Simulation summary

PBEsol run on Ta_5 on clean distorted-cubic TaN(100), lowest heaped or upright form (remark: a soft, vacancy-free slab, unlike the real crystal) finished: shortest Ta-Ta distance in the cluster = 2.70 angstrom, shortest bond length to surface N = 2.05 angstrom, Bader charge transfer from the cluster to the support (positive when the cluster loses electrons) = 1.29 e, μ_spin(cluster), Hirshfeld = 1.2 μ_B, cluster adhesion energy referenced to the unrelaxed gas-phase cluster in its supported shape (positive means bound) = 13.29 eV
r2SCAN+rVV10 run on a free-standing (100) film of 6 cation layers cut from antipolar orthorhombic (Pbca) Hf0.5Zr0.5O2, indexed on a 10.0 × 5.2 × 5.1 Å cell, Hf and Zr in alternate planes, with 2 × (O replaced by NH) on each face per 27 Å² cell (remark: not checked against measurements; sensitive to the arrangement of H; the k-mesh can miss a band edge) finished: ionization energy averaged over both surfaces = 5.64 eV, electron affinity E_vac − EC (avg. of both sides) = 1.90 eV, computed electronic band gap (counting any surface states) = 3.7 eV
HSE06 run on In_B in free-standing monolayer h-BN (remark: such values missed their lab check) finished: transition level ε(0/1-) measured from the VBM = 3.11 eV, ε(0/-1) vs. vacuum = -3.45 eV
transition-state theory on ωB97M(2)//PBE0-D3(BJ) run on gas-phase reaction AlH2(OEt) → AlH3 + MeCHO (remark: not checked against measurements; the saddle lies below the separated products) finished: base-10 logarithm of the high-pressure limiting rate constant (in s⁻¹) at 200 °C = -4.5, base-10 logarithm of the high-pressure limiting rate constant (in s⁻¹) at 300 °C = -0.9, base-10 logarithm of the high-pressure limiting rate constant (in s⁻¹) at 400 °C = 1.2
r2SCAN+rVV10 run on GaN (wurtzite), Sc content 16.7% of cation sites, (0001) film at 0% biaxial strain, one quasi-random Ga40Sc8N48 cell, uniform polarization reversal through the layered hexagonal structure (remark: this method missed its lab check; real films switch at far lower fields) finished: intrinsic coercive field from the maximum slope of the switching path, forward = 35.4 MV/cm, theoretical intrinsic coercivity from the steepest slope of the polarization-reversal path, backward = 35.6 MV/cm
rev-vdW-DF2//r2SCAN+rVV10 run on Si2Cl6 adsorbed on Si(100)-(2×1), with one H on each dimer atom, coverage 0.85 per nm², intact (remark: not checked against measurements) finished: adsorption energy, negative when adsorption is favourable = -0.46 eV
rev-vdW-DF2 run on Mo-site Nb paired with a neighbouring Se vacancy in free-standing ML 2H-MoSe2 (remark: not checked against measurements) finished: formation energy when neutral (from bcc Nb, bcc Mo and solid Se) = 2.23 eV
rev-vdW-DF2 run on CO2* on Co(0001) finished: d(O–C) in the adsorbate = 1.17 angstrom
rev-vdW-DF2//r2SCAN+rVV10 run on rearranged form of α-cristobalite SiO2(101) with NH2, after replacing 4.9 NH2 per nm² by Cl, removal of one surface atom as SiCl4(g), 1.63 nm² cell (remark: not checked against measurements; an upper bound; the surface is metastable, as it has a lower form) finished: minimum removal energy over the sites sampled, any ligands coming from the surface = 12.37 eV
r2SCAN+rVV10 run on one iridium atom on an unsupported, defect-free monolayer of InSe, at the transition state for passing through finished: sheet deformation energy = 2.00 eV
PBE0-D3(BJ)//ωB97X-D3(BJ) run on the gas-phase dissociative ionization e⁻ + SnOBr2 → SnOBr⁺ (rearranged) + Br + 2 e⁻ (remark: not checked against measurements) finished: thermochemical threshold at 0 K = 10.66 eV
r2SCAN run on amorphous InGaZnO4 (cooled at 3 K/ps), In atom (bonded to 5 O; 2.81 Å from the defect) at interstitial H (charge -1; as H on metal; nearest metals Zn at 1.7 Å, In at 1.8 Å, In at 2.8 Å, Ga at 3.3 Å and Zn at 3.5 Å) (remark: such values missed their lab check, which had only other elements; a learned potential made the glass; usually not the lowest form at this charge) finished: ¹¹⁵In nuclear quadrupole coupling constant (C_Q) = -155 MHz, η (EFG) = 0.38
LAK + Boltzmann transport with a constant relaxation time run on La2Sn5 (space group Cmmm, orthorhombic), r2SCAN structure, axes a < c < b (remark: the same calculation in r2SCAN missed its lab check on Hall coefficients for a constant mean free path; a component's sign depends on the scattering that is assumed; so anisotropic that a polycrystal's value can lie far from the mean) finished: ordinary low-field Hall coefficient RH for B ∥ a at 295 K (negative for electrons) = 0.267 ×10⁻¹⁰ m³/C, ordinary RH (B ∥ b, B → 0, 295 K) = -1.78 ×10⁻¹⁰ m³/C, low-field ordinary Hall coefficient RH at 295 K for B ∥ c = 10.2 ×10⁻¹⁰ m³/C, directionally averaged low-field Hall coefficient R0 at T = 295 K = 2.90 ×10⁻¹⁰ m³/C
r2SCAN+rVV10 run on gadolinium-doped Hf0.5Zr0.5O2 in the polar Pca2_1 phase, Gd on 6.25% of cation sites with compensating V_O on 1.56% of O sites, (001) film at -3% biaxial strain, one quasi-random Hf15Zr15Gd2O63 cell, uniform polarization reversal with oxygen crossing the cation planes, through Pbcm (remark: 4f levels left out) finished: volume per cation site (TS) = 32.53 Å3, computed electronic band gap (at the transition state) = 3.7 eV
rev-vdW-DF2 run on loss of hydrogen from SiH2N(C(CH3)(NCH3))(CH3)* to form SiHN(C(CH3)(NCH3))(CH3)* and H* on the Si-terminated (111) facet of CoSi2 (remark: not checked against measurements) finished: reaction energy at infinite separation of the adsorbed species = 0.00 eV
PBEsol ΔSCF on r2SCAN+rVV10 geometries run on bare monoclinic HfO2(-111), N atom (in C9H24HfN3; bonded to 2 C and Hf) of the adsorbed product of the step Hf(NEtMe)4 → Hf(NEtMe)3* + NEtMe*, coverage 0.76 per nm² (remark: its lab check passed, but had no case like this; the product may have lower forms) finished: N 1s BE (vs. E_vac of the adsorbate-free surface, one-point calibration to experiment) = 403.10 eV